## Co1 Fe1, slab cut parallel to the (110) plane, t ≈ 8 Å, outermost Fe atoms replaced with Ga
PBEsol results
density of states within about 0.2 eV of the Fermi level: 0.619 states/eV per atom
spin polarisation near the Fermi level: -16.23 %
largest spin moment on one atom: 2.640 μB

## hexagonal-diamond Ge (space group P63/mmc), (11-20) surface, 4.0 Å film, hydrogen-capped
HSE06 results
calculated band gap: 3.49 eV

## Au1 In4(1 0 0) surface (space group C2/m, no. 12), film thickness 9.1 Å
PBEsol results
mean distance to the nearest neighbour: 2.842 Å
distance between the film's outermost nuclei: 8.055 Å
shortest distance between two atoms: 2.740 Å

## GeSb2Se4, As substituting for Se (next to 3 Sb) in a sheet, under +2.4% of biaxial strain in its plane, 6.25% As
rev-vdW-DF2 results
largest spin moment on one atom: 0.098 μB

## O6 Pt1 Sr4 (space group R-3c, no. 167)
PBEsol results
lattice constant a: 9.696 Å
lattice constant c: 11.86 Å
observed: a = 9.748, c = 11.879 Å (K4CdCl6 type)

## P-Cu2WS4
optB88-vdW results
volume: 22.4 Å³/atom

## VW2Si6 (space group Immm), (110) surface, 8.8 Å film
PBE results
density of states within about 0.2 eV of the Fermi level: 0.546 states/eV per atom

## costibite CoSbS(1 0 0) surface, film thickness 3.6 Å
PBE results
surface energy: 0.65 J/m2

## Mo3 Ta3 W1 (space group R3m, no. 160), ε_biaxial = -2.25%, strain plane (0001)
r2SCAN+rVV10 results
density of states within about 0.4 eV of the Fermi level: 0.469 states/eV per atom

## In1 N3 Sc1 Y1 (space group Imm2, no. 44)
rVV10 results
remark: doubtful: it includes the strain energy of another functional's geometry
formation energy: -1.17 eV/atom

## stishovite (SiO2) (space group P42/mnm, no. 136), (1 0 0) surface, film thickness 10.6 Å
PBE results
electron affinity: 4.03 eV
observed: SiO2 (amorphous): electron affinity = 0.9 eV (298 K)

## In1 N4 Sc1 Y2(0 1 0) surface (space group C2/m, no. 12), film thickness 8.4 Å
PBEsol results
ionization energy: 3.54 eV

## Cu, neutral vacancy, periodic cell with 27 atoms
LDA results
density of states within about 0.4 eV of the Fermi level: 0.270 states/eV per atom

## S1 Se1 Si1 (space group P3m1, no. 156), freestanding sheet, N = 3 layers
PBE+D3(BJ) results
remark: doubtful
electron affinity: 5.73 eV

## Re3WS6Se2 (space group P3m1)
PBE results
remark: doubtful: the average over energy may be far from the value at the Fermi level itself, and can even change the other way
density of states within about 0.4 eV of the Fermi level: 0.631 states/eV per atom

## Ag1 Au2 Pd3 (space group Amm2, no. 38)
PET-OMat-S (machine-learned potential) results
volume: 16.6 Å³/atom